First-principles data

O_ads on Re/Pd(111) capped with one monolayer of Tc / the mean of r2SCAN and BEEF-vdW / energy of adsorption of oxygen at 1/4 ML surface coverage -3.71 eV / differential O adsorption energy from 1/4 to 1/2 ML -3.44 eV / differential adsorption energy of oxygen on going from 1/2 to 1 monolayer -2.78 eV / work function shift at 1/4 ML coverage 0.24 eV / out-of-plane O vibration frequency at 1/4 monolayer 493 cm^-1 / swap energy of the two topmost layers of the oxygen-covered surface 0.14 eV atom⁻¹
a Σ3 twist (110) grain boundary in Cu with its roomy atom taken out / r2SCAN (our DFT code, relaxing) / segregation energy normalized by the number of defects -0.0815 eV / grain boundary energy 1.47 J m-2 / excess volume 0.557 Å / resistance-area product 0.2599 fΩ m²
O_ads on Pt(111) (O2 dose 1000 L, dosing temperature 350 K) / kinetic Monte Carlo on r2SCAN (our DFT code) / O coverage 0.23 ML
a Σ27(552) grain boundary in Mo with O in hole 2 and its roomy atom taken out and its tight atom taken out / PET-MAD (a learned potential) / segregation energy normalized by the number of defects -1.39 eV / excess volume 0.776 Å
O2 on (0001)-oriented rhenium strained by -3%, with an oxygen adlayer of 3/4 monolayer / the mean of r2SCAN and BEEF-vdW (remark: a saddle wasn't confirmed) / E_act (O2 diss.) 0.35 eV / O2 adsorption energy (dissociative) -5.67 eV / surface work function (WF) before interaction with the incident O2 6.61 eV
oxygen migration along O–Si⁴⁺–O in amorphous SiO2 under +5.0% strain (model G, site 62, Si–O–Si angles of 130° and 134°) / PET-MAD (a learned potential) / energy difference for the hop (final minus initial) -0.556 eV / migration barrier 1.62 eV
Sb hopping along Si¹⁺-O-Si²⁺ at a thick rough Si(001)/SiO2 interface, model C (across 14: Si-O-Si 136°) at -1.4% strain / PET-MAD (a learned potential) / formation energy with respect to the atom in crystalline silicon 2.51 eV / migration barrier 0.73 eV
sample 1 of the junction between amorphous Ti0.50Ge0.50 and the underlying Ge with one As atom in an interstice of the film (site 1, coordination shell of 3 Ti and 5 Ge) / r2SCAN (VASP, unrelaxed, k points: 4) / segregation energy E_seg from the bulk 0.396 eV / n-SBH change -0.0441 eV
insertion reaction of Ga(SH) with the H3Si–GeH3 σ bond / MP2 (PySCF) / insertion barrier relative to separated reactants 115.89 kJ/mol / energy of reaction -64.08 kJ/mol
a Σ13(320) grain boundary in Cu with S in hole 1 and S for its roomy atom / r2SCAN (our DFT code, on a learned potential's structure, mesh ang: 32) / segregation energy normalized by the number of defects -1.09 eV
O_ads on Zr(0001) (O2 dose 1 L, dosing temperature 600 K) / kinetic Monte Carlo on PET-MAD (a learned potential) / O coverage 0.31 ML
P-for-Ge substitution on the amorphous side of the Ti0.50(Si,Ge)0.50/Si0.5Ge0.5 junction (sample 4, site 3, local environment: 4 Ti, 2 Ge, 1 Si) / PET-MAD (a learned potential, unrelaxed) / segregation energy E_seg from the bulk -0.637 eV
As for Si in plane 4 (site 2, with 2 Ge and 2 Si as neighbours) at a contact of amorphous Ti0.62(Si,Ge)0.38 on Si0.5Ge0.5, sample 1 / r2SCAN (VASP, relaxed) / segregation energy E_seg from the bulk -0.565 eV / n-SBH change -0.711 eV / ΔV on dopant incorporation 2.76 Å3
O2 on Ru(0001) covered by a single atomic layer of W (no coadsorbates) / PET-MAD (a learned potential) / E_act (O2 diss.) 0.00 eV / O2 adsorption energy (dissociative) -10.1 eV
S substituting for Ge in the amorphous Ti0.62(Si,Ge)0.38 contact film on Si0.5Ge0.5 (site 8, 9 Ti neighbors, sample 3) / a tunnelling model on r2SCAN (VASP, relaxed, datasets: semicore) / base-10 logarithm of the contact resistivity in Ω·cm² -9.01
Ga in a film-side void at the interface of amorphous Ti0.33(Si,Ge)0.67 on Si0.5Ge0.5 (sample 1, site 1, coordinated by 4 Ge and 1 Si) / r2SCAN (VASP, relaxed) / segregation energy E_seg from the bulk 0.0168 eV / n-SBH change 0.00538 eV / ΔV on dopant incorporation 1.92 Å3
atomic oxygen on the W monolayer supported on Os/Pd(111) at a strain of -1% / r2SCAN (VASP) / energy of adsorption of oxygen at 1/4 ML surface coverage -4.28 eV / differential O adsorption energy from 1/4 to 1/2 ML -4.35 eV / differential adsorption energy of oxygen on going from 1/2 to 1 monolayer -3.50 eV
the insertion of AlCl into H3Si-SiH3 / CCSD(T) (PySCF, jul-cc-pV(D+d)Z) / insertion barrier relative to separated reactants 156.04 kJ/mol / energy of reaction -48.97 kJ/mol / singlet–triplet separation of the inserting reagent 287.68 kJ/mol
Σ17(410) Cu GB with C_i at site 3 and S_Cu at the tight site / r2SCAN (our DFT code, relaxing) / segregation energy normalized by the number of defects -0.901 eV / grain boundary energy -0.0915 J m-2 / excess volume 1.03 Å / resistance-area product 0.7355 fΩ m²
Ga_Si in the film at the a-Ni0.50Si0.50/Si interface (sample 3, site 10, neighbors: 7 Ni, 2 Si) / a tunnelling model on r2SCAN (VASP, relaxed, force limit: 0.01) / base-10 logarithm of the contact resistivity in Ω·cm² -9.23
O/V/Mo/V(110) at +0.5% strain / PET-MAD (a learned potential) / energy of adsorption of oxygen at 1/4 ML surface coverage -6.23 eV / differential O adsorption energy from 1/4 to 1/2 ML -5.80 eV / differential adsorption energy of oxygen on going from 1/2 to 1 monolayer -4.82 eV / out-of-plane O vibration frequency at 1/4 monolayer 519 cm^-1
Si hopping along CH2(for O)-Si⁴⁺-SiH2(for O) at a Si(001)/SiO2 interface, model A (around 19: Si-O-Si 144° and 155°) / PET-MAD (a learned potential) / formation energy with respect to the atom in crystalline silicon 2.98 eV / energy difference for the hop (final minus initial) -0.201 eV
diffusion jump of sulfur along Si(IV)–O–Si(IV) in the model E amorphous SiO2 network (linkage 38, θ(Si–O–Si) = 145°) / r2SCAN (VASP, on a learned potential's structure) / formation energy with respect to the atom in crystalline silicon 2.90 eV / migration barrier 0.437 eV
elementary silicon diffusion step along the O–Si⁴⁺–O linkage in model A of the Si(111)–SiO2 boundary (around site 24, Si–O–Si = 141° and 145°) / PET-MAD (a learned potential) / formation energy with respect to the atom in crystalline silicon 4.03 eV / energy difference for the hop (final minus initial) 0.275 eV
insertion reaction of AlCl with the ClH2Si–OH σ bond / CCSD(T) at the basis limit / dissociation energy of the complex back to reactants 28.16 kJ/mol / insertion barrier relative to separated reactants 54.31 kJ/mol / energy of reaction -95.67 kJ/mol
sample 3 of the a-Ti0.50(Si,Ge)0.50/Si0.5Ge0.5 contact stack with B-for-Ge substitution in the amorphous layer (site 3, local environment: 5 Ti, 2 Ge) / HSE06 + spin-orbit coupling / segregation energy E_seg from the bulk -0.233 eV / n-SBH change -0.0534 eV
oxygen on Ru(0001) at +7% strain / r2SCAN (VASP, free layers: 2, layers: 4) / energy of adsorption of oxygen at 1/4 ML surface coverage -3.42 eV / out-of-plane O vibration frequency at 1/4 monolayer 408 cm^-1
Si⁰ → Si²⁺ → O hop of P in Si(110)/SiO2 interface model E (entry 30, d_Si-Si = 2.35 Å, θ_Si-O-Si = 138°, strain ε = +3.0%) / PET-MAD (a learned potential) / formation energy with respect to the atom in crystalline silicon 2.43 eV / energy difference for the hop (final minus initial) 0.0734 eV
Co Σ3(112) grain boundary / PET-MAD (a learned potential) / grain boundary energy 1.03 J m-2 / excess volume 0.0410 Å
Pb migration along Si¹⁺–O–Si⁴⁺ at the Si(110)/SiO2 interface (model A, crossing 15, Si–O–Si angle 143°) under -0.1% strain / PET-MAD (a learned potential) / formation energy with respect to the atom in crystalline silicon 1.37 eV / energy difference for the hop (final minus initial) 2.07 eV
insertion reaction of GaBr with the H3Sn–SnH3 σ bond / MP2 (Psi4) / insertion barrier relative to separated reactants 102.62 kJ/mol / energy of reaction -34.83 kJ/mol / singlet–triplet separation of the inserting reagent 335.18 kJ/mol
Mg (q = +2) diffusing via the O-Si⁴⁺-O path in amorphous SiO2 (model A, site 40, Si-O-Si bond angles of 128° and 128°) / HSE06 (CP2K, on relaxed structures, mesh: 1) / energy of formation relative to the atom in the silicon crystal and an identically charged host -12.2 eV / energy difference for the hop (final minus initial) 0.840 eV